SeBr2Cl2 (I-42m) (gap: HSE06, wavelength: 589, thickness: 500) was studied in r2SCAN with spin-orbit coupling, by independent particles and with the shift to HSE06's gap, at long wavelengths, where its long-wave refractive index by independent particles with spin-orbit coupling equals 2.32 and its long-wave birefringence by independent particles with spin-orbit coupling equals 0.145.
Within PBE with spin-orbit coupling, by independent particles and with the shift to HSE06's gap, at long wavelengths, double perovskite Ba2LuSbO6 (gap: HSE06, wavelength: 266, thickness: 500) is found to have a long-wave refractive index by independent particles with spin-orbit coupling of 1.99 and a long-wave birefringence by independent particles with spin-orbit coupling of 0.000.
Hg6(PF6)Te4F3 (I4/m) (gap: HSE06, wavelength: 589, thickness: 500) was studied in r2SCAN with spin-orbit coupling, by independent particles and with the shift to HSE06's gap, at long wavelengths, where its long-wave refractive index by independent particles with spin-orbit coupling equals 2.24 and its long-wave birefringence by independent particles with spin-orbit coupling equals 0.011.
HgAsO3 (P-31m) (gap: HSE06, wavelength: 589, thickness: 500) was studied in r2SCAN with spin-orbit coupling, by independent particles and with the shift to HSE06's gap, at long wavelengths, where its long-wave refractive index by independent particles with spin-orbit coupling equals 2.01 and its long-wave birefringence by independent particles with spin-orbit coupling equals 0.247.
Within PBE with spin-orbit coupling, by independent particles and with the shift to HSE06's gap, at long wavelengths, NiGe2Se4 (P2/m) (gap: HSE06, wavelength: 1550, thickness: 500) is found to have a long-wave refractive index by independent particles with spin-orbit coupling of 3.02 and a long-wave birefringence by independent particles with spin-orbit coupling of 0.371.